Simulation summary

With r²SCAN+U, we obtain for AgCrF4 (space group P21/c, #14) an electron effective mass m* of 2.50 m_0.